First-principles data

gas-phase reaction Mo(cyclo[CH2CHCHCHCHCHCH])(CO)2 + Si(OH)(CH3)(OSiH3)2 → MoH(cyclo[CH2CHCHCHCHCHCH])(OSi(CH3)(OSiH3)2)(CO)2, second reactant: a molecular model of a silanol beside a methyl; surface modeled: a low-k organosilicate by ωB97X-D3(BJ) (remark: the path may end in a higher isomer of the product) → H–O distance in the product (broken bond) 3.57 angstrom, H–O Mayer bond order in the product (broken bond) 0.00
reactant complex of the gas-phase protolysis Rh(C2H4)2(acac) + PH3 → Rh(C2H4)2(PH2) + Hacac, singlet; Hacac: acetylacetone (enol), acac: acetylacetonate by ωB97X-D3(BJ) → H–O separation for the bond created by the reaction 2.93 angstrom, Mayer bond order of the H–O bond formed in the reaction 0.00
reactant complex (RC) of the protolysis Ta(CH3O)5(g) + HCl(g) → Ta(CH3O)4Cl(g) + CH3OH(g), 2S+1 = 1 by ωB97X-D3(BJ) → H–O separation for the bond created by the reaction 1.71 angstrom, Mayer bond order of the H–O bond formed in the reaction 0.07